1. free-standing Hf$_{0.5}$Zr$_{0.5}$O$_{2}$ slab (parent phase: tetragonal P42/nmc, orientation: (101), cation layers: 5), 3.6 x 3.6 x 5.2 Å reference cell for hkl, interleaved Hf and Zr planes, top and bottom surfaces each with 3 NH$_{3}$ adsorbed per 45 Å² cell: r2SCAN+rVV10 (remark: not checked against measurements; it may have no barrier to the lower form; some molecules are loosely bound and turn easily; sensitive to the arrangement of H; only metastable) average cation Bader charge in cation layer 1 (counted from the surface with the higher vacuum level) 2.64 e, average cation Bader charge in cation layer 2 (counted from the surface with the higher vacuum level) 2.67 e, average cation Bader charge in cation layer 3 (counted from the surface with the higher vacuum level) 2.68 e, average cation Bader charge in cation layer 4 (counted from the surface with the higher vacuum level) 2.67 e, average cation Bader charge in cation layer 5 (counted from the surface with the higher vacuum level) 2.66 e
2. a free-standing (111) film of 5 cation layers cut from monoclinic (P21/c) HfO2, with 2 H2O taken up on each face per 49 Å² cell: r2SCAN+rVV10 (remark: not checked against measurements) average Bader charge per cation in cation layer 1 from each surface, both sides averaged 2.65 e, average Bader charge per cation in cation layer 2 from each surface, both sides averaged 2.65 e, average Bader charge per cation in cation layer 3 from each surface, both sides averaged 2.65 e